First-principles data

1. InCoZrMg (space group F4̄3m, no. 216): optB86b-vdW electron effective mass 1.23 m₀